| Compound | System | Method | Remark | TS Mo···I distance (bond cleavage) [angstrom] | Imaginary frequency of the transition state (magnitude, rigid slab) [cm^-1] | net adsorbate charge at the transition state from Bader analysis [e] | Zero-point vibrational energy correction to the forward reaction barrier [eV] |
|---|---|---|---|---|---|---|---|
| iodine transfer to the surface (MoI4* → MoI3* + I*) on tetragonal MoSi2(112) with Si termination and an initial Si adatom density of 16.9 nm⁻² | 1.24 nm² of surface per periodic cell | rev-vdW-DF2 | the layer has a lower arrangement that the search missed; the surface itself rearranges; counts from the reactant's rearranged layer | 3.52 | 70 | -0.81 | -0.01 |